Computed values

Crystal & Space group & Method & Interband ε2 (3 eV) & Interband ε2 (5 eV) \\
\hline
Y3Al2Sn4 & C2/m & r²SCAN & 19 & 7.3 \\